DFT results

We ran rev-vdW-DF2 on the cleavage of N<sub>2</sub>O* into N<sub>2</sub>* and O* on the (111) face of rhodium predosed with 2.5 Me-amd per square nanometre (1.57 nm² cell, Me-amd: N,N'-dimethylacetamidinate) and found that its N-O distance in the transition state (breaking bond) is 1.43 Å, its magnitude of the transition state's imaginary frequency (rigid slab) is 110 cm-1, its net Bader charge on the adsorbate in the transition state is -0.87 e and its zero-point correction to the forward barrier is -0.03 eV. We ran r2SCAN-D4//ωB97X-D3(BJ) on the gas-phase dissociative electron attachment e⁻ + RhCp(CO)(NCMe) → Rh(CO)(NCMe)⁻ (rearranged) + Cp (NCMe: acetonitrile) (remark: not checked against measurements) and found that its thermochemical threshold energy at 0 K is 1.10 eV.